With DFT (PBEsol), we obtain for a neutral P vacancy (V_P) (site 3 of 8) in ordered In0.5Ga0.25Al0.25P (Pm) (32-atom cell, from the pure elements) a ΔE_f of 3.52 eV.
Calculations on a neutral Ag interstitial (Ag_i) in Ag2GeTe3 (Cm) (30-atom cell, from the pure elements) with r2SCAN meta-GGA (remark: doubtful: it includes the strain energy of another functional's geometry) yield a ΔE_f of 0.44 eV.